First-principles data

In3 Pd4 Ti2 [#12]
functional: r2SCAN
magnetisation: 0.076 T
spin polarisation at Fermi level: 16 %